DFT results

tetragonal Sc<sub>2</sub>Ni<sub>9</sub>Sn in P4/mmm
functional: r²SCAN
number of 5p electrons per tin atom in filled states: 3.0
centre of gravity of the occupied Sn 5p states with respect to the Fermi energy: -4.60 eV

orthorhombic Cu<sub>2</sub>PdGe in Fmmm
functional: r²SCAN
number of 3d electrons per copper atom in filled states: 9.8
centre of gravity of the occupied Cu 3d states with respect to the Fermi energy: -3.12 eV
number of 4d electrons per palladium atom in filled states: 9.3
centre of gravity of the occupied Pd 4d states with respect to the Fermi energy: -3.71 eV
number of 4s electrons per germanium atom in filled states: 1.5
centre of gravity of the occupied Ge 4s states with respect to the Fermi energy: -9.26 eV